Simulation summary

crystal, system, theory, remark, result
amorphous HfO2 surface with an OH density of 6.7 nm⁻², "reaction [C4H10O3Si]H* + HfCl4 → [C4H10O3Si]HfCl3* + HCl at a full inhibitor layer of butyltrihydroxysilane (bound by Si(nBu)(OH)3 + OH* → SiC4H11O3* + H2O; 4.2 per nm²), less one molecule per cell,, 1.19 nm² cell, gas at 10 Pa", transition-state theory on optB88-vdW//r²SCAN+rVV10, not checked against measurements; an unconfirmed saddle; one patch of a glass that a learned potential made; the reference layer relaxed to a lower form; with estimated vibrations, "log10(net TOF / s⁻¹) at 150 °C, without competing reactions -1.0; log10(net TOF / s⁻¹) at 250 °C, without competing reactions 1.7; log10(net TOF / s⁻¹) at 350 °C, without competing reactions 3.2"
clean Ru(0001) surface, "reaction Al(iBu)3 → C12H26Al* + H* (by C-H scission; Al(iBu)3 = triisobutylaluminium) at a full inhibitor layer of butanethiol (bound by BuSH → C4H9S* + ½ H2; 5.7 per nm²), less one molecule per cell,, 1.57 nm² cell", r²SCAN+rVV10, an unconfirmed saddle, Bader charge of the reacting Ru atom at the transition state 0.11 e; Bader charge of the reacting C atom at the transition state -0.19 e; Bader charge of the reacting H atom at the transition state -0.06 e
"Cl-terminated Si(100)-(2×1), one Cl per surface dimer atom", "reaction Cl* + Si3H8 → H* + SiH(SiH3)2Cl, 1.18 nm² cell", rev-vdW-DF2//r²SCAN+rVV10, not checked against measurements, energy of the adsorbed products relative to the separated reactants -0.37 eV; overall energy change of reaction from isolated reactants to isolated products 0.02 eV; desorption energy of the gaseous by-product 0.39 eV
clean W(110) surface, "reaction [C4H9S]* + Mo(C6H6)2 → [C4H9S]Mo(C6H6)* + C6H6 at a full inhibitor layer of butanethiol (bound by BuSH → C4H9S* + ½ H2; 6.1 per nm²), less one molecule per cell,, 1.48 nm² cell", r²SCAN+rVV10, the reference layer relaxed to a lower form, "Mo–S distance of the forming or breaking bond in the activated complex 2.55 angstrom; TS Mo–C distance (reacting, shortest of 6) 2.34 angstrom; r_TS(Mo–C), longest of 6 reacting contacts 4.07 angstrom"
wurtzite CoO(0001) with 5.7 bridging OH per nm² (a model of native cobalt oxide), "reaction O-H* + HfCp(NMe2)3 → O-Hf(C5H5)(NMe2)2* + HNMe2 (HfCp(NMe2)3 = (cyclopentadienyl)tris(dimethylamido)hafnium), 1.40 nm² cell", r²SCAN+rVV10, not checked against measurements, energy of the adsorbed products relative to the separated reactants -3.20 eV; overall energy change of reaction from isolated reactants to isolated products -2.64 eV; desorption energy of the gaseous by-product 0.56 eV
bare TiN(100), "reaction Mo(CO)6 → Mo(CO)5* + CO* at a full inhibitor layer of methanesulfonic acid (bound by MeSO3H → CH3SO3* + ½ H2; 5.6 per nm²), less one molecule per cell,, 1.78 nm² cell, gas at 10 Pa", transition-state theory on r²SCAN+rVV10, "not checked against measurements; a surface atom is drawn up, over an unknown barrier; from a constrained structure, not a true saddle; its electronic state is in doubt; the final products' energy is unknown; with estimated vibrations", "log10(net TOF / s⁻¹) at 150 °C, without competing reactions -40.7; log10(net TOF / s⁻¹) at 250 °C, without competing reactions -33.3; log10(net TOF / s⁻¹) at 350 °C, without competing reactions -28.3"
bare Cu(111), "reaction [C6H5S]* + HfCl4 → Cl* + [C6H5S]HfCl3 at a full inhibitor layer of benzenethiol (bound by PhSH → C6H5S* + ½ H2; 5.4 per nm²), 1.48 nm² cell", rev-vdW-DF2//r²SCAN+rVV10, "not checked against measurements; from a constrained structure, not a true saddle; the top may be a constrained point on the way into the layer", transition-state energy relative to the separated reactants 0.93 eV
clean Pt(111) surface, "reaction C6H17N2Si* + H2O → SiMe2(NMe2)2 + OH* at a full inhibitor layer of bis(dimethylamino)dimethylsilane (bound by SiMe2(NMe2)2 → SiC6H17N2* + ½ H2; 1.2 per nm²), 1.67 nm² cell", RPBE//r²SCAN+rVV10, r2SCAN+rVV10 missed its lab check on layers' densities and losses, barrier height measured from the adsorbed state 2.02 eV; transition-state energy relative to the separated reactants 1.89 eV; energy of the adsorbed products relative to the separated reactants 0.81 eV; overall energy change of reaction from isolated reactants to isolated products -0.73 eV; desorption energy of the gaseous by-product -1.54 eV
"amorphous MoO3 with 4.1 OH per nm² (a model of molybdenum's native oxide), carrying the product of Mo(MeCp)(CO)2(NO) → Mo(MeCp)(CO)(NO)* + CO", "H2 adsorbed, 1.46 nm² cell", r²SCAN+rVV10, one patch of a glass that a learned potential made; the precursor's own reaction is doubtful, shortest H–H distance between the molecule and the surface 2.27 angstrom; net Bader charge of the adsorbed molecule 0.01 e
hydroxylated (0001) face of hexagonal wurtzite ZnO with OH in bridging positions at 5.6 groups per nm², "reaction Ru(EtCp)2 → Ru(EtCp)* + EtCp* (Ru(EtCp)2 = bis(ethylcyclopentadienyl)ruthenium) at a full inhibitor layer of aniline (bound by aniline + OH* → C6H6N* + H2O; 4.9 per nm²), 1.44 nm² cell, gas at 10 Pa", transition-state theory on HSE06-D3(BJ)//r²SCAN+rVV10, "not checked against measurements; from a constrained structure, not a true saddle; the polar slab has an unscreened field; with estimated vibrations", "log10 of the first-order rate constant for reaction of the adsorbed species, in s⁻¹, at 250 °C -83.8"
clean Mo(110) surface, "reaction MoO2Cl2 → MoO2Cl* + Cl* at a full inhibitor layer of hexanethiol (bound by HexSH → C6H13S* + ½ H2; 5.9 per nm²), less one molecule per cell,, 1.54 nm² cell", r²SCAN+rVV10, "not checked against measurements; the inhibitors move aside, over an unknown barrier; the reference layer relaxed to a lower form", energy of the adsorbed products relative to the separated reactants -3.14 eV
"H/Si0.5Ge0.5(100)-(2×1) (two H per dimer, one on each atom)", "reaction Ge-H* + Ru(dmbd)(CO)3 → Ge-Ru(CO)3(dmbd·H)* (Ru(dmbd)(CO)3 = tricarbonyl(2,3-dimethylbutadiene)ruthenium), 1.22 nm² cell, gas at 10 Pa", transition-state theory on r²SCAN+rVV10, this method missed its lab check on sticking probabilities; one random arrangement of the alloy; the saddle may be that of another motion, "Arrhenius activation energy E_a with the adsorbed state as initial state, T = 250 °C 1.36 eV; log₁₀ of the Arrhenius prefactor for the surface reaction starting from the adsorbed state, in s⁻¹, at 250 °C 12.4; log10 of the first-order rate constant for reaction of the adsorbed species, in s⁻¹, at 250 °C -0.7; lg(k_rev/s⁻¹), T = 250 °C 0.6; log10 of the forward turnover frequency in s⁻¹ at 250 °C, neglecting the reverse reaction -9.9"
"amorphous WO3 with 4.1 OH per nm² (a model of tungsten's native oxide), carrying the product of O-H* + Ru(EtCp)(NC4H4) → O-Ru(EtCp)* + pyrrole", "reaction Ru(EtCp)* + H2 → RuH(EtCp)* + H* (with that H on an atom that held the fragment), 1.46 nm² cell, gas at 10 Pa", transition-state theory on HSE06-D3(BJ)//r²SCAN+rVV10, "not checked against measurements; includes a rearrangement of the surface; one patch of a glass that a learned potential made; the product can fall back, so it assumes a further step that takes 1 s; the reference surface relaxed to a lower form", "log10(net TOF / s⁻¹) at 150 °C, without competing reactions -14.8; log10(net TOF / s⁻¹) at 250 °C, without competing reactions -13.9; log10(net TOF / s⁻¹) at 350 °C, without competing reactions -13.4; log10(net TOF / s⁻¹) at 450 °C, without competing reactions -12.9"
"bare TaN(100), cubic phase, distorted", "reaction Si(nPr)(OMe)3 → C6H15O3Si* + H* (by C-H scission, on the surface's metal atoms; Si(nPr)(OMe)3 = trimethoxy(propyl)silane), 1.54 nm² cell, gas at 10 Pa", transition-state theory on rev-vdW-DF2//r²SCAN+rVV10, this method missed its lab check on sticking probabilities; a structure isn't fully relaxed; assumes that the H is carried off; its electronic state is in doubt; the ideal slab's distortion is peculiar to this cell, "log10(net TOF / s⁻¹) at 150 °C, without competing reactions -1.6; log10(net TOF / s⁻¹) at 250 °C, without competing reactions 0.9; log10(net TOF / s⁻¹) at 350 °C, without competing reactions 2.7; log10(net TOF / s⁻¹) at 450 °C, without competing reactions 3.7"
amorphous SiO2 surface with an OH density of 4.1 nm⁻², "reaction O-H* + Mo(MeCp)(CO)2(NO) → O-Mo(CO)2(NO)* + MeCpH (Mo(MeCp)(CO)2(NO) = dicarbonyl(methylcyclopentadienyl)(nitrosyl)molybdenum) at a full inhibitor layer of (dimethylamino)trimethylsilane (bound by SiMe3(NMe2) + H* → SiC3H9* + C2H7N; 2.8 per nm²), 1.45 nm² cell", r²SCAN+rVV10, not checked against measurements; one patch of a glass that a learned potential made; the slab has a lower form, energy of the adsorbed products relative to the separated reactants 1.27 eV; overall energy change of reaction from isolated reactants to isolated products 1.11 eV
"disordered RuO2 layer on Ru(0001), with 3.8 OH per nm² (a model of ruthenium's native oxide), carrying the product of MoCl5 → MoCl4* + Cl*", "reaction MoCl4* + H2 → MoHCl3* + HCl, 1.57 nm² cell, gas at 10 Pa", transition-state theory on r²SCAN+rVV10, not checked against measurements; a lower path may exist; a structure isn't fully relaxed; its electronic state is in doubt; one patch of a glass that a learned potential made; the precursor's own reaction is doubtful, "log10(net TOF / s⁻¹) at 150 °C, without competing reactions -12.3; log10(net TOF / s⁻¹) at 250 °C, without competing reactions -8.9; log10(net TOF / s⁻¹) at 350 °C, without competing reactions -6.6; log10(net TOF / s⁻¹) at 450 °C, without competing reactions -5.0"
"bare Cu(111) versus hydroxylated rutile SnO2(110), with 4.7 terminal OH and 4.7 bridging OH per nm²", "initial uptake of HfCl4 with no inhibitor, precursor at 10 Pa", transition-state theory on r²SCAN+rVV10 (no better than guessing on published processes), "this method missed its lab check on sticking probabilities; first steps on ideal surfaces, not a film's selectivity; the limits are for a further step that takes 1 s or no time; this approach missed its lab check on selectivity; uptake on SnO2 may be too high", "lower bound on log10 of the ratio of uptake rates, Cu(111) to SnO2, at 150 °C -3.0; lower bound on log10 of the ratio of uptake rates, Cu(111) to SnO2, at 250 °C -5.5; lower bound on log10 of the ratio of uptake rates, Cu(111) to SnO2, at 350 °C -7.2; upper bound of log_10(r_Cu(111)/r_SnO2), r = uptake rate, at 150 °C 0.0; upper bound of log_10(r_Cu(111)/r_SnO2), r = uptake rate, at 250 °C 0.0; upper bound of log_10(r_Cu(111)/r_SnO2), r = uptake rate, at 350 °C 0.0"
"H-terminated Ge(100)-(2×1), one H per surface dimer atom", "reaction Ge-H* + aniline → Ge-NHPh* + H2, 1.28 nm² cell", r²SCAN+rVV10, -, interatomic distance across the newly formed N–Ge bond in the relaxed product 1.87 angstrom
"H-covered Co(0001) (1 ML, fcc sites)", "reaction MoO2Cl2 → MoOCl2* + O*, 0.84 nm² cell", r²SCAN+rVV10, "this method missed its lab check on barriers; from a constrained structure, not a true saddle", barrier height measured from the adsorbed state 2.17 eV; transition-state energy relative to the separated reactants 1.71 eV
"hydroxylated ZrO2(-111) in the monoclinic phase, with 4.5 bridging OH/nm²", "reaction O-H* + MoO2(acac)2 → O-MoO2(acac)* + Hacac (MoO2(acac)2 = bis(acetylacetonato)dioxomolybdenum), 1.33 nm² cell, gas at 10 Pa", transition-state theory on r²SCAN+rVV10, this method missed its lab check on sticking probabilities; includes a rearrangement of the surface; with estimated vibrations, "log10(net TOF / s⁻¹) at 150 °C, without competing reactions 2.5; log10(net TOF / s⁻¹) at 250 °C, without competing reactions 4.0; log10(net TOF / s⁻¹) at 350 °C, without competing reactions 4.1; log10(net TOF / s⁻¹) at 450 °C, without competing reactions 4.0"
hydroxylated (0001) surface of hexagonal La2O3 with 10.0 OH groups per nm², "tricarbonyl(trimethylenemethane)ruthenium adsorbed on a full inhibitor layer of butanethiol (bound by BuSH + OH* → C4H9S* + H2O; 5.8 per nm²), less one molecule per cell,, 1.20 nm² cell", transition-state theory on optB88-vdW//r²SCAN+rVV10, "not checked against measurements; the slab has a lower form; the surface has many forms, and lower ones may exist; with estimated vibrations", Arrhenius desorption activation energy of the intact molecule at 250 °C 0.74 eV; log10 k_des (k_des in s⁻¹) for desorption of the intact molecule at 150 °C 8.7; log10 k_des (k_des in s⁻¹) for desorption of the intact molecule at 250 °C 10.4; log10 k_des (k_des in s⁻¹) for desorption of the intact molecule at 350 °C 11.5